Computed values

FeCoB₂ (space group P2₁/m, No. 11) by PBE → shortest distance from B to its first shell of neighbours 1.809 Å, longest distance from B to its first shell of neighbours 1.818 Å